DFT results

Calculations on CsTeSe (space group Cm, No. 8) with HSE yield a calculated minimum direct band gap of 2.11 eV.
Calculations on YHSe (space group P-6m2) with HSE yield a calculated minimum direct band gap of 2.73 eV, a mass density of 5.66 g/cm^3 and an E$_{hull}$ (compound itself excluded from the hull) of -91 meV per atom.